Calculations on orthorhombic CaCdPt [#62] (r2SCAN structure, axes b < a < c) with HSE yield a resistivity–mean free path product for transport along a, constant-λ approximation of 18.4 ×10⁻¹⁶ Ω m², a b-axis ρ₀λ figure of merit in the constant-mean-free-path approximation of 16.4 ×10⁻¹⁶ Ω m², a c-axis ρ₀λ figure of merit in the constant-mean-free-path approximation of 15.7 ×10⁻¹⁶ Ω m² and a product of bulk resistivity and electron mean free path ρ_0λ (constant λ, conductivity averaged over directions) of 16.8 ×10⁻¹⁶ Ω m².